Calculated properties

Q: What does GGA-PBEsol give for PtRb2Se2 [Immm] (+2.4% (100) biaxial strain)?
A: The minimum optical phonon frequency ω_min at the Γ point (imaginary modes negative) is 47.61 1/cm, the orientationally averaged electronic relative permittivity ε_r,∞ is 5.961 and the long-wavelength index of refraction (isotropic average) is 2.442.

Q: What does HSE give for Ti4Cr [I4/m] (+1.5% biaxial strain in the (001) plane)?
A: The minimum optical phonon frequency ω_min at the Γ point (imaginary modes negative) is 111.8 1/cm.

Task: estimate the GGA-PBEsol result for Y4S2TeSeH4 [C2/m].
Answer: minimum optical phonon frequency ω_min at the Γ point (imaginary modes negative) 99.98 1/cm, orientationally averaged electronic relative permittivity ε_r,∞ 9.104 and long-wavelength index of refraction (isotropic average) 3.017

Task: estimate the r²SCAN result for InAuGeO4 [I-4] (using the AgInGeO4 cell parameters).
Answer: minimum optical phonon frequency ω_min at the Γ point (imaginary modes negative) -79.05 1/cm

Task: estimate the EAM (force field) result for CuNi3 [I4/mmm].
Answer: minimum optical phonon frequency ω_min at the Γ point (imaginary modes negative) 199.8 1/cm

Task: estimate the SevenNet-l3i5 (machine-learned potential) result for La4CS2 [Cmmm].
Answer: minimum optical phonon frequency ω_min at the Γ point (imaginary modes negative) 70.19 1/cm

Task: estimate the r²SCAN result for SnAu5 [R32] (P = 15 GPa).
Answer: minimum optical phonon frequency ω_min at the Γ point (imaginary modes negative) 49.91 1/cm

Q: What does PET-MAD-S 1.6 (machine-learned potential) give for IrNbTaTi [F-43m] (-1.5% (001) biaxial strain)?
A: The minimum optical phonon frequency ω_min at the Γ point (imaginary modes negative) is 129.4 1/cm.